| crystal | symmetry | system | functional | nuclear quadrupole coupling constant (NQCC) of gallium-69 [MHz] | ∫(ρ↑ − ρ↓) dV over the atom's Voronoi cell [electrons] |
|---|---|---|---|---|---|
| wurtzite GaN | P63mc | Al on Ga's site next to Zn on Ga's site, charge 0, spin 1/2, about C1 symmetry, nucleus: Ga with 4 N at 1.93 to 1.96 Å, 1.95 Å from the atom with the most spin, the highest in isotropic coupling's size of 3 such | r2SCAN on HSE06 geometries | 11.0 | -0.004 |